{"compound": "low-density amorphous structure of InGaZnO4 at 5.53 grams per cubic centimetre", "system": "O atom (bonded to 2 In, 1 Ga and 1 Zn; 3.68 Å from the defect) at interstitial H (charge -1; as a hydroxyl; nearest metals In at 2.6 Å, Ga at 2.6 Å, Ga at 3.1 Å, In at 3.3 Å and Ga at 3.4 Å)", "method": "r2SCAN meta-GGA", "remark": "not checked against measurements; a learned potential made the glass; metals trap two of the electrons, and in HSE06 such forms are almost never as stable as charge +1; without the cell's charged background, about 0.2 eV higher per unit of positive charge; with the core hole its sign may differ", "initial-state contribution to the O 1s binding energy shift from the average over O atoms in the defect-free film [eV]": 0.47, "initial-state O 1s core-level shift (CLS) from the same atom's binding energy in the pristine structure [eV]": 0.18}